First-principles data

crystal	case	functional	peak binding force on the escaping fragment [eV/Å]	fragment rise at F_max [angstrom]
initially bare Al(110), then modified (added Br: 2.2 per nm²)	recoil ejection of Br from the surface, kick along the outward normal to the Br atom, which has 1 Br-Al bond to the surface and is outermost, 0.90 nm² cell at 0 K, one trajectory after a recoil of 3.346 eV, the departing fragment being the kicked atoms with any ligands that hung on them, less any that have broken away	r2SCAN molecular dynamics	2.08	1.66